crystal  space group  system  method  remark  result
bare W(110)  -  bis(diethylamino)silane adsorbed on a full inhibitor layer of butanethiol (bound by BuSH → C4H9* + S* + ½ H2; 2.7 per nm²), 1.48 nm² cell, gas at 10 Pa  transition-state theory on optB88-vdW//r2SCAN+rVV10  not checked against measurements; with estimated vibrations  log10(equilibrium coverage) of the molecularly adsorbed species at 250 °C, as a fraction of sites and with reactions neglected -4.7
amorphous In-Ga-Zn oxide (In:Ga:Zn = 2:1:1)  -  O atom (bonded to 2 In and 1 Ga at 1.91 to 2.23 Å), defect-free, quenched sample 1  HSE06 on r2SCAN geometries  such values missed their lab check; a learned potential made the glass  ¹⁷O C_Q 4.33 MHz
amorphous In-Zn oxide (In:Zn = 2:1)  -  H atom (neighbours Zn at 1.75 Å (which has 4 O), In at 2.12 Å (5 O); nearest O at 2.40 and 2.56 Å) with the most spin in its sphere at interstitial H (charge 0; as H on metal; nearest metals Zn at 1.7 Å, In at 2.1 Å, Zn at 3.0 Å, Zn at 3.3 Å and In at 3.4 Å)  r2SCAN  a learned potential made the glass; the structure isn't a minimum in HSE06; this form is never the stable one in HSE06  Fermi contact term of the ¹H hyperfine interaction 759 MHz; principal ¹H hyperfine coupling constant of least magnitude 757 MHz; intermediate-magnitude principal value of the ¹H hyperfine tensor 757 MHz; ¹H hyperfine coupling tensor principal component (largest in magnitude) 763 MHz
silanol-terminated SiO2 (α-cristobalite, (101) face) with 4.9 single ≡Si–OH sites per nm²  -  C atom (in C7H10HfN; bonded to 3 H and N) of the adsorbed product of the step O-Hf(C5H5)(NMe2)2* → O-Hf(C5H5)(NMeCH2)* + HNMe2 (earlier: HfCp(NMe2)3 binds at O-H and loses NMe2 as HNMe2), surface coverage 0.61 nm⁻²  r2SCAN on r2SCAN+rVV10 geometries  the product may have lower forms  Bader atomic charge q(C) in the electronic ground state 0.39 e; Bader charge on C in the core-hole state, including the charge of the hole -0.73 e; number of electrons gained by the adsorbate on core-hole formation from Bader analysis, which overestimates the charge transfer 0.10
the reaction NbF2* + H* → NbF* + HF* on Si-terminated NbSi2(10-12)  -  -  harmonic transition-state theory on r2SCAN+rVV10//rev-vdW-DF2  the same calculation in rev-vdW-DF2 missed its lab check on barriers; the surface itself rearranges; the saddle is only one stage's, and another may be higher; DFT didn't follow the whole path; the saddle is mainly another motion than the bond's breaking  log10(k_f/s⁻¹) at 200 °C, per site at unit coverages -4.6; log10(k_f/s⁻¹) at 300 °C, per site at unit coverages -1.4; log10(k_f/s⁻¹) at 400 °C, per site at unit coverages 0.8
wurtzite AlN with 4.17% Li and 8.33% Hf on the cation sublattice  -  fully relaxed Al42Hf4Li2N48 supercell, one special quasi-random structure  LDA  -  longitudinal bulk acoustic wave velocity along the c axis, open circuit 9.01 km s⁻¹
wurtzite AlN with 16.7% Mg and 16.7% Sn on the cation sublattice  -  stress-free, Al32Mg8Sn8N48 SQS supercell, one configuration, monodomain  PBEsol  not checked against measurements  piezoelectric constant e33 1.57 C/m²; piezoelectric constant e31 -0.66 C/m²; piezoelectric constant e15 -0.39 C/m²; e31,f -1.19 C/m²
clean β2(2×4) reconstruction of GaAs(001)  -  reaction H2S(g) → SH* + H* (dissociative adsorption; SH goes to the Ga atom and H to the As atom) at a threefold atom at the trench's edge and the dimer atom that it bears (bare Ga and bare As), 2.55 nm² supercell  r2SCAN+rVV10  -  product-state bond length of the newly formed S–Ga bond 2.23 Å; product-state bond length of the newly formed H–As bond 1.51 Å
gas-phase dissociation RhCp(CO)(OH2) → RhCp(CO) + H2O  -  -  PBE0-D3(BJ)//ωB97X-D3(BJ)  not checked against measurements; a ground state's spin is unsure  dissociation energy at 0 K 0.73 eV
MoC (molybdenum monocarbide)  P-6m2, No. 187  ruthenium incorporated on the molybdenum sublattice  PBEsol on r2SCAN geometries  not checked against measurements  Ru impurity formation energy, referenced to bulk Ru and bulk Mo 0.93 eV
Cu (copper)  Fm-3m, No. 225  pair of substitutional Ru and Cl atoms on the Cu sublattice, 2.38 Å pair in a 108-site cell, parent sites 2.53 Å apart, 4 host atoms common to both first shells  r2SCAN  -  nearest Cl–Cu separation 2.56 Å; off-center displacement of Cl 0.13 Å
non-polar Pbcn phase of HfO2 with 12.5% of the cations replaced by Sc and 12.5% by Ta  -  fully relaxed Hf24Sc4Ta4O64 supercell, one special quasi-random structure  HSE06 on r2SCAN+rVV10 geometries  not checked against measurements  ΔE relative to the polar Pca2_1 phase -33.9 meV per formula unit